crystal  symmetry  system  functional  remark  result
Sn$_{2}$Te$_{2}$Se  -  P dopant on a Se site in a sheet, substituted fraction x = 1/7  HSE06 hybrid DFT  doubtful  substitution energy E$_{sub}$ 0.71 eV
Ni$_{2}$TiSi$_{3}$  I4/mmm  Pd dopant on a Ni site (5-fold site), substituted fraction x = 1/16  r2SCAN meta-GGA  -  average DOS within approximately ±0.4 eV of the Fermi level 0.433 states/eV per atom
IrMgO$_{4}$  P2$_{1}$/c  -  DFT (PBEsol)  -  formation energy -1.39 eV/atom
Al$_{3}$Fe$_{2}$Si  Fd-3m  Ge dopant on an Al site, substituted fraction x = 1/12  HSE06 hybrid DFT  -  substitution energy E$_{sub}$ 0.70 eV
CaZnPH  P63mc  (11-20) surface, 4.0 Å film  HISS  doubtful: it includes the strain energy of another functional's geometry  γ$_{surf}$ 0.71 J m⁻²
Th$_{2}$Ge  -  (101) film, approx. thickness 12 Å, Ga instead of the outermost Ge  DFT (PBEsol)  -  vacuum work function 3.17 eV
Nb3Ni5Sb5  C2  Mn substituting for Nb (site 1 of 2), 1 in 6  MACE-MPA-0 (machine-learned potential)  -  substitution energy E$_{sub}$ 0.21 eV
CuRhIrSi  F-43m  neutral Cu-on-Rh antisite defect, 32-atom simulation cell, with respect to the elemental phases  DFT (PBEsol)  -  ΔE$_{f}$ 0.84 eV